PBEsol gives the (11-20) surface of LaAu2ZnAl2 in P-3m1 (4.4 Å film) a work function of 4.2 eV.